Calculated properties

At the DD-PBE0 on HSE06 geometries level, the La–Si complex (LaAl–SiAl) in α-Al2O3 (charge 0, spin 1/2, about C1 symmetry, nucleus: O with 1 Si at 1.69 Å and 3 Al at 1.89 to 2.10 Å, 1.69 Å from the atom with the most spin) (remark: this charge is never the stable one; the sign means little, as η is near 1) shows a quadrupole coupling eQVzz/h of ¹⁷O of -3.06 MHz.

At the PBEsol on HSE06 geometries level, the Nb–Sr complex (NbHf–SrHf) in monoclinic HfO2 (space group P21/c) (charge -2, spin 1/2, about C1 symmetry, nucleus: O with 1 Hf at 1.98 Å, 1 Nb at 1.99 Å and 1 Sr at 2.43 Å, 1.99 Å from the atom with the most spin) (remark: the sign means little, as η is near 1) shows a quadrupole coupling eQVzz/h of ¹⁷O of 1.71 MHz.

At the r2SCAN on HSE06 geometries level, the Ge–Ge complex (GeY–GeY) in cubic O3Y2 (charge +1, spin 1/2, on the Y site with 6 O at a mean 2.28 Å and the Y site with 6 O at a mean 2.28 Å, about C1 symmetry, nucleus: O with 1 Ge at 1.89 Å and 3 Y at 2.37 to 2.47 Å, 1.89 Å from the atom with the most spin) (remark: this charge is never the stable one) shows a quadrupole coupling eQVzz/h of ¹⁷O of -4.94 MHz and a net spin on the atom (in its Voronoi cell) of 0.104 electrons.

At the r2SCAN on HSE06 geometries level, the Sr–vacancy complex (SrZr–VO) in monoclinic O2Zr (space group P21/c) (charge +1, spin 1/2, on the O site with 3 Zr at a mean 2.09 Å, about C1 symmetry, nucleus: O with 3 Zr at 2.10 to 2.19 Å, 1 O at 2.24 Å and 1 Sr at 2.40 Å, 2.24 Å from the atom with the most spin) (remark: this charge is never the stable one) shows a quadrupole coupling eQVzz/h of ¹⁷O of -2.76 MHz and a net spin on the atom (in its Voronoi cell) of 0.214 electrons.

At the r2SCAN on HSE06 geometries level, the Zn–H complex (Zn_Sn–H_i) in tetragonal rutile O2Sn (charge 0, spin 1/2, about C1 symmetry, nucleus: O with 2 Sn at 2.15 to 2.16 Å and 1 Zn at 2.35 Å, with the most spin) shows a quadrupole coupling eQVzz/h of ¹⁷O of -11.9 MHz and a net spin on the atom (in its Voronoi cell) of 0.818 electrons.

According to r2SCAN on HSE06 geometries, the Al–Si complex (AlHf–SiHf) in HfO4Zr (space group Pc) (polar orthorhombic phase, Hf and Zr in alternate (001) planes, charge 0, spin 1/2, about C1 symmetry, nucleus: O with 2 Hf at 2.04 to 2.13 Å and 1 Zr at 2.15 Å, 4.85 Å from the atom with the most spin) (remark: a lower, rearranged state exists) has a quadrupole coupling eQVzz/h of ¹⁷O of 1.17 MHz and a net spin on the atom (in its Voronoi cell) of 0.023 electrons.

According to r2SCAN on HSE06 geometries, Sc on Mg's site next to Sc on Mg's site in MgO (space group Fm-3m) (charge +1, spin 1/2, about D2h symmetry, nucleus: O with 6 Mg at 2.06 to 2.11 Å, 4.73 Å from the atom with the most spin, mean of 4 alike) has a quadrupole coupling eQVzz/h of ¹⁷O of 0.09 MHz and a net spin on the atom (in its Voronoi cell) of 0.000 electrons.

At the r2SCAN on HSE06 geometries level, Sn on In's site next to Zn on In's site in bixbyite In2O3 (space group Ia-3) (charge +1, spin 1/2, on the In site with 6 O at a mean 2.19 Å and the In site with 6 O at a mean 2.19 Å, about C1 symmetry, nucleus: O with 4 In at 2.15 to 2.29 Å, 2.66 Å from the atom with the most spin) (remark: a lower, rearranged state exists) shows a quadrupole coupling eQVzz/h of ¹⁷O of -1.36 MHz and a net spin on the atom (in its Voronoi cell) of 0.120 electrons.